Computed values

* tetragonal IrPd$_{3}$ [I4/mmm, tetragonal]: r2SCAN average volume per atom 15 Å^3/atom